We ran PBE on Ta2NbVO10 [Pm] and found that its ΔE_mix vs. P2/m TaNbO5 and P2/m TaVO5 is 1.210 meV atom⁻¹.